DFT results

Compound & Space group & System & Theory & Calculated smallest direct gap [eV] \\
\hline
AlCu2InO4 & P-3m1 & -2.4% biaxial strain in the (0001) plane & hybrid DFT (HSE06) & 3.333 \\
GeSiO4 & #7 & +1.5% uniaxial strain along [010], other dimensions held & DFT-PBEsol & 4.257 \\